DFT results

HSE06 hybrid DFT predicts that a C monovacancy complexed with an O atom occupying a C lattice site in 4H-carborundum (C(h) and C(k) sites, total magnetization 1 μ_B (q = +3) and 0 μ_B (q = +2)) (remark: one charge is never the lowest (negative U); the pair isn't bound at some charges) has a mass-weighted lattice relaxation ΔQ between the +3 and +2 charge states of 1.36 amu^½ Å and a largest shift in atomic position between the relaxed +3 and +2 charge states of 0.15 Å.
DD-r²SCAN predicts that Cu on Si's site in Si2N2O (Cmc21) (net spin 3 μB at charge 0 and 2 μB at charge -1) has a mass-weighted lattice relaxation ΔQ between the 0 and -1 charge states of 1.74 amu^½ Å and a largest shift in atomic position between the relaxed 0 and -1 charge states of 0.14 Å.
HSE06 hybrid DFT gives a Ga vacancy near the interface of SiO2 on the polar faces of GaN (0.6 Å into the GaN from interface 1, the Ga face, (0001), of GaN against SiO2, at a site bonded to 3 N + 1 O) (remark: one site in one model; one charge is only metastable; includes a wider rearrangement of the stack; not converged with the cell's size; this method missed its lab check) a 1D configuration coordinate offset ΔQ, charge states +4/+3 of 2.4 amu^½ Å.
DD-r²SCAN predicts that a N atom occupying an O lattice site in magnesia (total spin moment of 1 μB in the +2 charge state and 2 μB in the +1 charge state) (remark: one charge is never the lowest (negative U)) has a mass-weighted lattice relaxation ΔQ between the +2 and +1 charge states of 4.81 amu^½ Å and a largest shift in atomic position between the relaxed +2 and +1 charge states of 0.77 Å.
HISS gives a Fe atom occupying a Ga lattice site in gallium(III) arsenide (total spin moment of 5 μB in the 0 charge state and 4 μB in the -1 charge state) a mass-weighted lattice relaxation ΔQ between the 0 and -1 charge states of 1.17 amu^½ Å and a largest shift in atomic position between the relaxed 0 and -1 charge states of 0.03 Å.
r2SCAN meta-GGA predicts that H at an interstitial site complexed with a Zn atom occupying an Al lattice site in aluminium nitride (spin state with total moment 0 μB for defect charge 0 and 1 μB for defect charge -1, metastable form of the defect at charge 0) (remark: one charge is never the lowest (negative U)) has a mass-weighted lattice relaxation ΔQ between the 0 and -1 charge states of 5.00 amu^½ Å and a largest shift in atomic position between the relaxed 0 and -1 charge states of 2.09 Å.
HSE06 hybrid DFT predicts that C on O's site in rutile SnO2 (P42/mnm) (net spin 0 μB at charge +6 and 1 μB at charge +5) (remark: it has rearranged away from the named sites; the same atoms are lower as another defect; one charge is never the lowest (negative U); an unsure charge correction) has a mass-weighted lattice relaxation ΔQ between the +6 and +5 charge states of 3.11 amu^½ Å and a largest shift in atomic position between the relaxed +6 and +5 charge states of 0.15 Å.
HSE06 hybrid DFT predicts that a Fe atom occupying an Y lattice site in bixbyite yttrium(III) oxide (6-coordinate Y site, mean Y–O bond length 2.28 Å, spin-only moments 3 μB (charge +2) and 4 μB (charge +1)) has a mass-weighted lattice relaxation ΔQ between the +2 and +1 charge states of 2.54 amu^½ Å and a largest shift in atomic position between the relaxed +2 and +1 charge states of 0.34 Å.
HSE06 hybrid DFT gives Ge on Al's site next to a vacancy of O in alpha-Al2O3 (R-3c) (net spin 1 μB at charge -2 and 0 μB at charge -3) (remark: the same atoms are lower as another defect) a mass-weighted lattice relaxation ΔQ between the -2 and -3 charge states of 2.34 amu^½ Å and a largest shift in atomic position between the relaxed -2 and -3 charge states of 0.19 Å.
DD-r²SCAN gives a Mg atom occupying a Zr lattice site in monoclinic zirconium oxide (P21/c, no. 14) (total spin moment of 1 μB in the +1 charge state and 0 μB in the 0 charge state) (remark: the same atoms are lower as another defect) a mass-weighted lattice relaxation ΔQ between the +1 and 0 charge states of 2.44 amu^½ Å and a largest shift in atomic position between the relaxed +1 and 0 charge states of 0.20 Å.
HSE06 hybrid DFT gives an ordinary germanium-germanium bond near the boundary between nitridated GeO2 and the Ge(001) surface (1.1 Å into the Ge from interface 2, at a site bonded to 3 Ge + 1 N) (remark: one site in one model; a metastable level; its rebonding leaves an atom further out short of a bond; this method missed its lab check; includes rebonding) a 1D configuration coordinate offset ΔQ, charge states +2/+1 of 8.0 amu^½ Å.
r2SCAN meta-GGA predicts that a Cd atom occupying a Ga lattice site complexed with a Ca atom occupying a Ga lattice site in gallium(III) nitride (spin state with total moment 1 μB for defect charge -1 and 0 μB for defect charge -2, metastable form of the defect at charge -2) (remark: the pair isn't bound at some charges) has a mass-weighted lattice relaxation ΔQ between the -1 and -2 charge states of 1.69 amu^½ Å and a largest shift in atomic position between the relaxed -1 and -2 charge states of 0.17 Å.
HISS predicts that a N atom occupying a S lattice site in zinc-blende ZnS (F-43m, no. 216) (total spin moment of 0 μB in the +1 charge state and 1 μB in the 0 charge state) (remark: it has rearranged away from the named sites) has a mass-weighted lattice relaxation ΔQ between the +1 and 0 charge states of 10.28 amu^½ Å and a largest shift in atomic position between the relaxed +1 and 0 charge states of 1.03 Å.
HSE06 hybrid DFT gives N-on-O substitutional defect near the amorphous HfO2/amorphous In3GaZn2O8 heterointerface (site with 1 Ga, 1 Hf and 1 Zn neighbors in amorphous In3GaZn2O8, 0.5 Å away from interface 1) (remark: one site in one model; the glass itself may hold the carrier; includes a wider rearrangement of the stack; not converged with the cell's size; this method missed its lab check; includes rebonding) a 1D configuration coordinate offset ΔQ, charge states +5/0 of 41.6 amu^½ Å.
HSE06 hybrid DFT gives N on O's site in ZrSiO4 (I41/amd) (net spin 0 μB at charge +5 and 1 μB at charge +4, in a metastable form at charge +4) (remark: it has rearranged away from the named sites; the same atoms are lower as another defect; an unsure charge correction) a mass-weighted lattice relaxation ΔQ between the +5 and +4 charge states of 9.57 amu^½ Å and a largest shift in atomic position between the relaxed +5 and +4 charge states of 1.31 Å.
HISS predicts that a native N interstitial in cubic boron nitride (total spin moment of 1 μB in the 0 charge state and 0 μB in the -1 charge state) has a mass-weighted lattice relaxation ΔQ between the 0 and -1 charge states of 0.64 amu^½ Å and a largest shift in atomic position between the relaxed 0 and -1 charge states of 0.07 Å.
HISS predicts that F on O's site next to a vacancy of O in alpha-quartz SiO2 (P3221) (net spin 1 μB at charge +2 and 0 μB at charge +1, in a metastable form at charge +1) (remark: one charge is never the lowest (negative U); the pair isn't bound at some charges) has a mass-weighted lattice relaxation ΔQ between the +2 and +1 charge states of 3.72 amu^½ Å and a largest shift in atomic position between the relaxed +2 and +1 charge states of 0.56 Å.
HSE06 hybrid DFT predicts that interstitial O near the interface of amorphous Al2O3 on amorphous In3GaZn2O8 (2.6 Å into the amorphous In3GaZn2O8 from interface 2, bonded to 1 O + 1 Zn at charge +1, bonded to 1 Ga + 1 In + 1 Zn at charge -2) (remark: one site in one model; the glass itself may hold the carrier; its depth differs with its charge; this method missed its lab check; includes rebonding) has a 1D configuration coordinate offset ΔQ, charge states 0/-2 of 14.4 amu^½ Å.
r2SCAN meta-GGA predicts that an O monovacancy complexed with a Sc atom occupying a Hf lattice site in monoclinic hafnium dioxide (4-fold Hf-coordinated O site, mean distance 2.20 Å, total magnetic moment 1 μB for q = 0 and 0 μB for q = -1, metastable configuration for q = 0) has a mass-weighted lattice relaxation ΔQ between the 0 and -1 charge states of 2.72 amu^½ Å and a largest shift in atomic position between the relaxed 0 and -1 charge states of 0.10 Å.
r2SCAN meta-GGA predicts that Cl at an interstitial site complexed with a C substitutional in elemental silicon (spin state with total moment 1 μB for defect charge 0 and 0 μB for defect charge -1, metastable form of the defect at charge 0) (remark: it has rearranged away from the named sites) has a mass-weighted lattice relaxation ΔQ between the 0 and -1 charge states of 2.88 amu^½ Å and a largest shift in atomic position between the relaxed 0 and -1 charge states of 0.43 Å.
HSE06 hybrid DFT gives extra O atom at an interstitial site near the amorphous La2O3/amorphous SiO2 interface (5.3 Å deep in the a-La2O3 layer measured from interface 1, with bonds to 3 La and 1 O when charged +2, and to 4 La when charged -2) (remark: one site in one model; a metastable level; this method missed its lab check; includes rebonding) a 1D configuration coordinate offset ΔQ, charge states +2/+1 of 16.9 amu^½ Å.
HISS gives interstitial O in HfZrO4 (Pc) (net spin 1 μB at charge +1 and 0 μB at charge 0) (remark: one charge is never the lowest (negative U)) a mass-weighted lattice relaxation ΔQ between the +1 and 0 charge states of 2.74 amu^½ Å and a largest shift in atomic position between the relaxed +1 and 0 charge states of 0.20 Å.
r2SCAN meta-GGA predicts that a S atom occupying an O lattice site in hexagonal germanium oxide (spin state with total moment 0 μB for defect charge +2 and 1 μB for defect charge +1, metastable form of the defect at charge +2) (remark: the same atoms are lower as another defect) has a mass-weighted lattice relaxation ΔQ between the +2 and +1 charge states of 9.69 amu^½ Å and a largest shift in atomic position between the relaxed +2 and +1 charge states of 1.14 Å.
r2SCAN meta-GGA predicts that a Se substitutional in carbon (Fd-3m, no. 227) (spin state with total moment 1 μB for defect charge -1 and 0 μB for defect charge -2, metastable form of the defect at charge -1) has a mass-weighted lattice relaxation ΔQ between the -1 and -2 charge states of 1.85 amu^½ Å and a largest shift in atomic position between the relaxed -1 and -2 charge states of 0.28 Å.